Calculated properties

## IrSi (Pnma), randomly placed Ir atoms on Si sites, 3.0 per 100 lattice sites, or 6% of the Si sites
DFT (PBEsol) results
remark: a cell changed shape, which a film might not allow
shortest distance from Si to the nearest Si: 2.61 Å
shortest distance from Si to the nearest Ir: 2.33 Å
shortest distance from Ir to the nearest Ir: 2.46 Å

## trimolybdenum silicide (#223), randomly distributed substitutional Si on Mo sites, 16% of Mo sites, equivalent to 12.0 per 100 total lattice sites
DFT (PBEsol) results
shortest distance from Si to the nearest Si: 2.31 Å
shortest distance from Si to the nearest Mo: 2.35 Å
shortest distance from Mo to the nearest Mo: 2.37 Å

## Ru2Si (#62), randomly distributed Si vacancies, 19% of Si sites, equivalent to 6.2 per 100 total lattice sites
DFT (PBEsol) results
remark: many defects may have changed form on relaxing; a cell changed shape, which a film might not allow; not fully relaxed
shortest distance from Si to the nearest Si: 2.79 Å
shortest distance from Si to the nearest Ru: 2.29 Å
shortest distance from Ru to the nearest Ru: 2.27 Å

## pentamolybdenum trisilicide (#140), randomly distributed Si vacancies, 17% of Si sites, equivalent to 6.2 per 100 total lattice sites
DFT (PBEsol) results
shortest distance from Si to the nearest Si: 2.41 Å
shortest distance from Si to the nearest Mo: 2.46 Å
shortest distance from Mo to the nearest Mo: 2.31 Å